Calculated properties

Q: What does PBEsol give for the PtNi2(110) surface (I4/mmm) (slab thickness = 3.7 Å)?
A: The surface energy is 2.43 J/m².

Q: What does PBE give for the ordered Mg0.5Zn0.5(001) surface (C2/m) (slab thickness = 9.2 Å)?
A: The surface energy is 0.74 J/m².

Task: estimate the LDA result for the AuPdSn2(11-20) surface (P-3m1) (slab thickness = 4.2 Å) (remark: doubtful: it includes the strain energy of another functional's geometry).
Answer: surface energy 0.97 J/m²

Task: estimate the PET-MAD-S 1.6 (machine-learned potential) result for the (010) surface of NaNO2 (Imm2) (5.4 Å film).
Answer: surface energy 0.40 J/m²